r²SCAN+rVV10 run on GaSi₂Se (#164), temperature: 300 finished: lattice thermal conductivity along the most conductive direction at 300 K (dispersion-corrected r2SCAN) = 31.1 W m-1 K-1, direction-averaged phonon thermal conductivity of the isotopically pure crystal at 300 K from the Boltzmann transport equation with r2SCAN = 22.73 W m-1 K-1, four-phonon scattering rate of heat-carrying phonons normalized to their total rate at 300 K (Boltzmann equation, r2SCAN functional) = 6.8 %, Λ_50 at 300 K (phonon BTE, r2SCAN) = 92.6 nm, κ_L along a at 300 K (BTE, r2SCAN) = 31.10 W m-1 K-1, lattice thermal conductivity along the b axis at 300 K (BTE, r2SCAN) = 31.10 W m-1 K-1